{"compound": "CH4 adsorbed on Pt(111), with a quarter layer of O in fcc hollows (2×2)", "system": "coverage 0.94 per nm², intact", "method": "r2SCAN+rVV10", "min. nonbonded d(H···Pt), H in adsorbate, Pt in surface [angstrom]": 2.41, "maximum adsorption-induced C–H bond length change [angstrom]": 0.013}